Compound	System	Functional	Remark	Log10 of the forward rate constant in s⁻¹ (200 °C, per site at unit coverages)	Log10 of the forward rate constant in s⁻¹ (300 °C, per site at unit coverages)	Log10 of the forward rate constant in s⁻¹ (400 °C, per site at unit coverages)	Log10 of the backward rate constant in s⁻¹ (300 °C, per site at unit coverages)
reaction Cu(acac)* + H* → Cu* + Hacac* on Cu(111)	Hacac: acetylacetone (enol), acac: acetylacetonate	harmonic transition-state theory on optB88-vdW//rev-vdW-DF2	the same calculation in rev-vdW-DF2 missed its lab check on barriers; the saddle is only one stage's, and another may be higher; DFT didn't follow the whole path	2.5	4.5	5.8	8.1
*NH3 + *F → *NH2 + *HF on MoSi2(10-11) (hexagonal, Si-terminated)	-	harmonic transition-state theory on rev-vdW-DF2	this method missed its lab check on barriers	0.7	2.7	4.2	7.2